Calculated properties

baddeleyite (zirconia), C dopant on an O site, charge +1, spin 1/2, on the O site with 3 Zr at a mean 2.09 Å, about C1 symmetry, nucleus: Zr with 6 O at 2.08 to 2.26 Å and 1 C at 2.29 Å, 2.29 Å from the atom with the most spin by DD-PBE0 on HSE06 geometries (remark: this charge is never the stable one) → e²qQ/h (⁹¹Zr) -54.2 MHz, site spin magnetisation (Voronoi-cell integration) 0.013 electrons